Simulation summary

Rh Σ5 (001) twist GB (fcc) with Co, substituting on the most compressed Rh site, one solute atom per 0.72 nm² by DFT (r2SCAN) (remark: this method missed its lab check) → segregation energy from a substitutional site in bulk Rh (negative if bound) -0.14 eV